fcc Pd ((111)-plane biaxial strain: +1.5%) was studied in r²SCAN, where its ρλ perpendicular to the c-axis equals 4.844 10⁻¹⁶ Ω m², its ρλ product along [001] equals 3.697 10⁻¹⁶ Ω m², its strain energy per atom equals 4.854 meV atom⁻¹ and its average in-plane stress (σxx + σyy)/2 (tensile > 0) equals 3.469 GPa.
tetragonal AgPtCd2 in #123 (cell parameters taken from Mg2PtAg) was studied in PBEsol, where its ρλ perpendicular to the c-axis equals 8.879 10⁻¹⁶ Ω m² and its ρλ product along [001] equals 11.91 10⁻¹⁶ Ω m².
TiN in P63/mmc (started as wurtzite) was studied in MS-PBEl, where its ρλ perpendicular to the c-axis equals 9.717 10⁻¹⁶ Ω m², its ρλ product along [001] equals 7.248 10⁻¹⁶ Ω m² and its E − E_rocksalt equals 135.7 meV atom⁻¹.
MoAl2Cu in P4/mmm was studied in PBEsol, where its ρλ perpendicular to the c-axis equals 8.210 10⁻¹⁶ Ω m², its ρλ product along [001] equals 8.297 10⁻¹⁶ Ω m², its νH equals 0.344, its polycrystalline longitudinal elastic wave velocity vl equals 6.026 km/s, its polycrystalline transverse sound velocity equals 2.942 km/s and its Debye temperature from elastic wave velocities equals 408.7 K.
Within PBEsol, PdCu in R-3m (on the lattice of PdAg) is found to have a ρλ perpendicular to the c-axis of 7.522 10⁻¹⁶ Ω m² and a ρλ product along [001] of 12.19 10⁻¹⁶ Ω m².
Within SG4, BaMgCd in P-6m2 is found to have a ρλ perpendicular to the c-axis of 15.58 10⁻¹⁶ Ω m² and a ρλ product along [001] of 26.69 10⁻¹⁶ Ω m².
rhombohedral AlAgTe2 in #166 was studied in r²SCAN, where its ρλ perpendicular to the c-axis equals 49.86 10⁻¹⁶ Ω m² and its ρλ product along [001] equals 37.34 10⁻¹⁶ Ω m².
Within r²SCAN, tetragonal GaIr2Hf in #139 is found to have a ρλ perpendicular to the c-axis of 79.22 10⁻¹⁶ Ω m² and a ρλ product along [001] of 5.819 10⁻¹⁶ Ω m².
tetragonal Cu2SrBa in #123 (cell parameters taken from BaSrZn2) was studied in PBEsol, where its ρλ perpendicular to the c-axis equals 15.49 10⁻¹⁶ Ω m² and its ρλ product along [001] equals 14.65 10⁻¹⁶ Ω m².
rhombohedral Cu2MgSr in #166 was studied in BEEF-vdW, where its ρλ perpendicular to the c-axis equals 10.28 10⁻¹⁶ Ω m² and its ρλ product along [001] equals 20.21 10⁻¹⁶ Ω m².
Within PBEsol, AgHfZn4 in P6/mmm is found to have a ρλ perpendicular to the c-axis of 13.64 10⁻¹⁶ Ω m², a ρλ product along [001] of 8.438 10⁻¹⁶ Ω m², a νH of 0.304, a polycrystalline longitudinal elastic wave velocity vl of 4.283 km/s, a polycrystalline transverse sound velocity of 2.274 km/s and a Debye temperature from elastic wave velocities of 303.1 K.
tetragonal PtCaP in #109 was studied in PBEsol, where its ρλ perpendicular to the c-axis equals 16.66 10⁻¹⁶ Ω m², its ρλ product along [001] equals 25.54 10⁻¹⁶ Ω m², its νH equals 0.325, its polycrystalline longitudinal elastic wave velocity vl equals 4.664 km/s, its polycrystalline transverse sound velocity equals 2.374 km/s and its Debye temperature from elastic wave velocities equals 296.1 K.
Within r²SCAN, tetragonal RuTa in #129 is found to have a ρλ perpendicular to the c-axis of 8.373 10⁻¹⁶ Ω m² and a ρλ product along [001] of 18.61 10⁻¹⁶ Ω m².
Within r²SCAN, tetragonal SnRh3 in #139 is found to have a ρλ perpendicular to the c-axis of 7.493 10⁻¹⁶ Ω m², a ρλ product along [001] of 13.02 10⁻¹⁶ Ω m² and an energy per atom referenced to the P63/mmc structure of 4.00 meV atom⁻¹.
tetragonal Hf4GeSi in #97 was studied in PBEsol, where its ρλ perpendicular to the c-axis equals 27.87 10⁻¹⁶ Ω m², its ρλ product along [001] equals 10.76 10⁻¹⁶ Ω m², its νH equals 0.221, its polycrystalline longitudinal elastic wave velocity vl equals 4.779 km/s, its polycrystalline transverse sound velocity equals 2.861 km/s and its Debye temperature from elastic wave velocities equals 356.5 K.
Pt3Cd in P4/mmm was studied in r²SCAN, where its ρλ perpendicular to the c-axis equals 5.916 10⁻¹⁶ Ω m² and its ρλ product along [001] equals 17.91 10⁻¹⁶ Ω m².